Computed values

Calculations on the SrCa2Te3 (010) surface [Immm, #71] (12.8 Å thick) with HSE03 yield a computed bandgap energy of 2.38 eV.

With DFT-r2SCAN, we obtain for the Au5Cu3 (110) surface [P4/mmm, #123] (4.0 Å thick) a computed bandgap energy of 0.00 eV.

With HSEsol, we obtain for the (100) surface of Ti2Nb3Ru5 [C2/m] (12.9 Å film) a computed bandgap energy of 0.00 eV.

Calculations on a (001)-oriented slab of NdTe (approximately 10 Å thick, with La on the outermost Nd sites) with PBEsol+SOC yield a computed bandgap energy of 0.00 eV.

With optPBE-vdW, we obtain for Y4Co2Ni6SiGe7 [I-42m, #121] a computed bandgap energy of 0.00 eV.

Calculations on Rh2Cu5 [C2/c] with HSEsol yield a computed bandgap energy of 0.00 eV.

Calculations on a (110)-oriented slab of Cs2TcBr6 (roughly 11 angstroms thick, using the ordered phase's crystallographic axes) with DFT-HSE06 (remark: doubtful: the run may have ended in a false, metastable or unconverged electronic or spin state) yield a computed bandgap energy of 0.00 eV.

With DFT-r2SCAN, we obtain for ScO2 [C2/m] a computed bandgap energy of 3.93 eV.

With HSEsol, we obtain for a (10-10) film of Pd2Ga2Al (about 11 Å thick (on the ordered crystal's own axes), with Sn for the outermost Ga) a computed bandgap energy of 0.00 eV.

Calculations on antifluorite K2Po with HSE12 yield a computed bandgap energy of 2.52 eV.

Calculations on the Cu2I3 (010) surface [Cc, #9] (18.4 Å thick) with DFT-HSE06 yield a computed bandgap energy of 0.00 eV.

With HSE03, we obtain for Hf5Te4 [I4/m, #87] a computed bandgap energy of 0.00 eV.

With DFT-PBEsol, we obtain for a (001) film of YSc2Te4 (about 13 Å thick (on the ordered crystal's own axes), with S for the outermost Te) a computed bandgap energy of 0.00 eV.

Calculations on the Hf3Ti3Ge2Si (10-10) surface [P-62m, #189] (12.1 Å thick) with DFT-r2SCAN yield a computed bandgap energy of 0.00 eV.

With DFT-HSE06, we obtain for the (100) surface of WRh3 [Pmmn] (6.5 Å film) a computed bandgap energy of 0.00 eV.

Calculations on the Ba2Ag6In (10-11) surface [P-3m1, #164] (8.2 Å thick) with DFT-PBEsol yield a computed bandgap energy of 0.00 eV.

With N12-SX, we obtain for the CsBeBr3 (010) surface [Cmc2_1, #36] (21.4 Å thick) (remark: doubtful: the cells may differ in a second way, such as a distortion that only some of them made, so their differences needn't come from the stated change) a computed bandgap energy of 5.69 eV.

Calculations on TaNb2W6Al3 [Immm, #71] with DFT-HSE06 (remark: doubtful: it relaxed to a cell whose proportions differ from the given one's by over 8%) yield a computed bandgap energy of 0.00 eV.

With PBEsol+DMFT, we obtain for BeCuS2 [P-4m2, #115] a computed bandgap energy of 0.00 eV.

Calculations on La4InTe3 [I4/mmm, #139] with DFT-r2SCAN yield a computed bandgap energy of 0.00 eV.

Calculations on the LaNiGe (100) surface [P4/nmm, #129] (8.4 Å thick) with BLYP yield a computed bandgap energy of 0.00 eV.

With DFT-r2SCAN, we obtain for a (110)-oriented slab of MgSc3Ir2 (roughly 9 angstroms thick, using the ordered phase's crystallographic axes) a computed bandgap energy of 0.00 eV.

Calculations on a (110)-oriented slab of Ca2PdAu (approximately 10 Å thick, with Mg on the outermost Ca sites) with DFT-HSE06 yield a computed bandgap energy of 0.00 eV.

With DFT-HSE06, we obtain for the Hf2ZrIrN (110) surface [Cmcm, #63] (6.2 Å thick) a computed bandgap energy of 0.00 eV.

With HSEsol, we obtain for La4AgAuSi4 [Cm, #8] a computed bandgap energy of 0.00 eV.

Calculations on a 2D sheet of WMoS3Se [Pmc2_1, #26] (3-layer slab) with HSE06+D3 yield a computed bandgap energy of 1.40 eV.

With mBEEF, we obtain for the CdHg2SeO6 (100) surface [P-1, #2] (11.9 Å thick) a computed bandgap energy of 1.73 eV.

Calculations on a sheet of AgCoCl3 [Cmc21] (2 layers) with DFT-PBEsol (remark: not the ground state) yield a computed bandgap energy of 0.30 eV.

With TPSS, we obtain for the PtS2 (001) surface [Fd-3m, #227] (5.0 Å thick) a computed bandgap energy of 0.00 eV. In the lab, bulk PtS2 (P-3m1) shows a band gap of 0.95 eV.

Calculations on the Al3BP3As (100) surface [Pmm2, #25] (9.2 Å thick) with N12-SX yield a computed bandgap energy of 0.91 eV.

With DFT-PBEsol, we obtain for a (11-20)-oriented slab of SrAl2H2 (approximately 14 Å thick, with Cl on the outermost H sites) a computed bandgap energy of 0.00 eV.

With MGGAC, we obtain for Ca2InGaN2 [P4mm, #99] a computed bandgap energy of 0.00 eV.